Simulation summary

1. RbLiPb2Br6 in R3: HSE06 calculated VBM–CBM gap 3.50 eV